Sc₄SbS₄ in I4/m, tetragonal, at the lattice parameters of Sc₄AsS₄ / DFT-LDA / average DOS within approximately ±0.2 eV of the Fermi level 0.278 states/eV per atom
TiAl2Si in Cmcm / AM05 / average DOS within approximately ±0.2 eV of the Fermi level 0.321 states/eV per atom
MoIrGe in F4̄3m, cubic, at the lattice parameters of TiIrGe / DFT (PBEsol) / average DOS within approximately ±0.2 eV of the Fermi level 0.786 states/eV per atom / average Fermi velocity 3.572 10⁵ m/s / direction-averaged ωp 4.536 eV / (ρλ)_avg over directions 9.640 10⁻¹⁶ Ω m²
Co₃CuAl₂ in P4mm, tetragonal, (001) biaxial strain, ε∥ = +3%, ε⊥ = 0 / optB88-vdW / average DOS within approximately ±0.2 eV of the Fermi level 0.790 states/eV per atom / spin polarization near EF -38.78 % / max. atomic spin moment ms 1.410 μ_B / E_strain 20.77 meV per atom / mean biaxial stress (tension positive) 8.984 GPa
RhIn₂ in Cmc2₁, orthorhombic, -1.5% [001] uniaxial strain / r2SCAN meta-GGA / average DOS within approximately ±0.2 eV of the Fermi level 0.417 states/eV per atom / E_strain 0.952 meV per atom / uniaxial tensile stress (negative in compression) -0.894 GPa
BaLa2Ru in R3m / r2SCAN meta-GGA / average DOS within approximately ±0.2 eV of the Fermi level 0.755 states/eV per atom
V₂Ni in P3̄m1, trigonal / DFT-LDA / average DOS within approximately ±0.2 eV of the Fermi level 1.454 states/eV per atom
SrRuO₃ (SRO) in I4/mcm, tetragonal, (110) biaxial strain, ε∥ = +1%, ε⊥ = 0 / HSE06 hybrid DFT / average DOS within approximately ±0.2 eV of the Fermi level 0.134 states/eV per atom / spin polarization near EF -99.98 % / max. atomic spin moment ms 1.268 μ_B / E_strain 0.673 meV per atom / mean biaxial stress (tension positive) 4.129 GPa; vs experimental value: unstrained SrRuO3 (perovskite, Pnma): ordered moment = 1.4 μB (for Ru, neutron diffraction)
AgSb₂ in P3̄m1, trigonal, at the lattice parameters of CdSb₂ / DFT (PBEsol) / average DOS within approximately ±0.2 eV of the Fermi level 0.481 states/eV per atom / average Fermi velocity 8.091 10⁵ m/s / direction-averaged ωp 6.733 eV / Drude plasma frequency for light polarized in the basal plane 7.013 eV / unscreened plasma frequency along c 6.133 eV / (ρλ)_avg over directions 11.55 10⁻¹⁶ Ω m²
TiV₂CN₂ in P3m1, trigonal / HSE06 hybrid DFT (remark: doubtful: the cells may be in different spin or electronic states, so their differences needn't come from the stated change) / average DOS within approximately ±0.2 eV of the Fermi level 0.194 states/eV per atom
Ni₂Al₃ in I4/mmm, tetragonal / DFT (PBEsol) / average DOS within approximately ±0.2 eV of the Fermi level 0.266 states/eV per atom
Cu₃Co₄Ge₂ in P3̄m1, trigonal / HSE06 hybrid DFT / average DOS within approximately ±0.2 eV of the Fermi level 0.273 states/eV per atom / spin polarization near EF -23.97 % / max. atomic spin moment ms 1.976 μ_B
B₄N₂PAs in P3m1, trigonal, [112̄0]–[0001] shear strain: +2.25% / DFT (PBEsol) / average DOS within approximately ±0.2 eV of the Fermi level 0.086 states/eV per atom / E_strain 2.087 meV per atom / shear component of the stress tensor 3.250 GPa
YAu₂Al in Fm3̄m, cubic / r2SCAN meta-GGA / average DOS within approximately ±0.2 eV of the Fermi level 0.405 states/eV per atom
Cd₅Se₄Te in I4/mmm, tetragonal / HSE06 hybrid DFT / average DOS within approximately ±0.2 eV of the Fermi level 0.074 states/eV per atom
Nb₃Al₅ in Cmmm, orthorhombic / GAM / average DOS within approximately ±0.2 eV of the Fermi level 0.500 states/eV per atom / GH 85.30 GPa / Young's modulus E in the Hill approximation 215.7 GPa / ν_VRH 0.264 / polycrystalline longitudinal sound velocity 7.062 km s⁻¹ / speed of sound (shear waves, polycrystal) 3.997 km s⁻¹